Task: estimate the r²SCAN+rVV10 result for tricarbonyl(trimethylenemethane)ruthenium adsorbed on a full inhibitor layer of HCOOH (bound by HCOOH + OH* → CHO2* + H2O; 1.4 per nm²) on methylated a-SiO2 representing SiOCH, with surface densities of 2.8 nm⁻² for Si-CH3 and 1.4 nm⁻² for OH (1.45 nm² supercell) (remark: one patch of a glass that a learned potential made; the slab may have a lower form).
Answer: nearest-neighbor distance from the molecule's Ru to surface H 3.15 Å, z-position of the precursor Ru relative to the top heavy atom of the undisturbed layer 1.0 Å and net Bader charge of the adsorbed molecule 0.01 e

Q: What does r2SCAN meta-GGA give for an In atom (bonded to 5 O; 3.28 Å from the defect) at an O vacancy (charge 0; the missing O was bonded to 1 In, 1 Ga and 1 Zn; nearest metals Ga at 1.5 Å, Zn at 1.7 Å, In at 2.3 Å, Zn at 3.0 Å and Zn at 3.2 Å) in low-density a-InGaZnO4 model with ρ = 5.24 g·cm⁻³ (remark: not checked against measurements; a learned potential made the glass; the structure isn't a minimum in HSE06; with the core hole its sign may differ)?
A: The initial-state In 1s core-level binding energy shift relative to the In average in the defect-free film is 0.09 eV and the initial-state In 1s core-level binding energy shift relative to the same atom in the defect-free structure is -0.11 eV.